Calculated properties

We ran HLE17 on ScTiTaO$_6$ (space group P$\bar{3}$1c) (remark: doubtful) and found that its m$_e$* is 2.55 m₀.